DFT results

| Compound | Case | Method | Remark | Impurity segregation energy with respect to the substitutional position in bulk Cu (negative = attractive) [eV] |
|---|---|---|---|---|
| Te at the Σ5 (310)[001] symmetric tilt grain boundary in fcc Cu | substituting for Cu 2.7 Å from the boundary plane, one solute atom per 0.81 nm² | DFT (r2SCAN) | this method missed its lab check | -0.31 |